formula; space group; system; functional; result; experiment
NiKO2; I-42d, No. 122; -; r²SCAN; "elastic shear modulus 26 GPa; Young's modulus E 69 GPa"; -
Fe2Pt; I4/mmm; -; r²SCAN; "ρ 12.83 g/cm^3; signed distance to the hull of all other phases (positive above) 51 meV atom⁻¹; cohesive energy 5.20 eV per atom; Fermi-level density of states 0.86 per eV per atom"; -
Ta3BC2; Pmmm; -; r²SCAN; magnetization M 0.00 μB per atom; -
ZnCuSrF7; P-1, No. 2; -; r²SCAN; "ρ 4.81 g/cm^3; signed distance to the hull of all other phases (positive above) -15 meV atom⁻¹; cohesive energy 4.06 eV per atom"; -
InScN; P4/nmm, No. 129; -; r²SCAN; heat of formation -1.23 eV per atom; -
(10-11)-oriented AlTi2N surface; P63/mmc, No. 194; -; r²SCAN; γ_surf 2.11 J/m2; -
In2Fe3O6; P-1, No. 2; -; r2SCAN+U; cell volume per atom 12.1 Å^3/atom; -
AlPt4Hf; Amm2, No. 38; -; r²SCAN; heat of formation -1.03 eV per atom; -
Ta3GaN6; C2, No. 5; -; r²SCAN; computed minimum direct band gap 2.21 eV; -
TiHfCrO7; P2/c, No. 13; -; r2SCAN+rVV10; cell volume per atom 12.9 Å^3/atom; -
Nb3Mn2Pd; I41/amd; double counting: fixed, bands: r2scan, kelvin: 600; r2SCAN+DMFT at 600 K with a fixed double counting, paramagnetic; "energy gap from paramagnetic DMFT 0.0 eV; largest DMFT instantaneous local moment m_inst along the spin quantisation axis 2.59 Bohr magnetons"; -
Mo2TaC2; P21/c, No. 14; -; r²SCAN; cell volume per atom 11.9 Å^3/atom; -
Co4Fe3; R3, No. 146; -; r²SCAN; cell volume per atom 11.2 Å^3/atom; -
La2MgGeO6; P21/c; -; r²SCAN; magnetization M 0.00 μB per atom; -
InGeSi; I4/mmm, No. 139; -; r²SCAN; heat of formation 0.26 eV per atom; -
Ba(VO)2(PO4)2·4H2O; P-1, No. 2; -; r2SCAN+U; "ρ 3.39 g/cm^3; signed distance to the hull of all other phases (positive above) 5 meV atom⁻¹"; -
zinc-blende InSb; F-43m; -; r2SCAN+rVV10; incompressibility 46 GPa; bulk modulus 47 GPa (zincblende)
(211)-oriented Co8Si surface; I4/mmm, No. 139; -; r²SCAN; work function 4.43 eV; -
Al8IrRh7; P4/mmm, No. 123; -; r²SCAN; incompressibility 220 GPa; -
Hf2Si; I4/mcm; (211) surface; r²SCAN; γ_surf 2.27 J/m2; -
Zn2MgSe3; Imm2, No. 44; -; r²SCAN; "ρ 4.54 g/cm^3; signed distance to the hull of all other phases (positive above) 13 meV atom⁻¹; cohesive energy 3.08 eV per atom"; -
Ni3HgO4; P-3m1, No. 164; -; r2SCANh; heat of formation -1.18 eV per atom; -
In2B3; C2/m; -; r²SCAN; cell volume per atom 15.8 Å^3/atom; -
Bi2Cu2Se5; C2/m; -; r2SCAN+rVV10; heat of formation -0.23 eV per atom; -